{"compound": "first TS of aqueous H3PO4-mediated Nb-N bond cleavage in the oxidised Nb nitride surface model cluster NbO(OH)2-NHNbO(OH)2", "system": "3 further explicit waters, etchant at 1 mol/L, a path on which the metal first binds the new group; at this point: Nb-O forms", "method": "ωB97M-V/SMD//B3LYP-D4", "Nb-N Wiberg bond order (bond to the leaving group)": 0.50, "Nb-O Wiberg bond order (forming bond)": 0.04}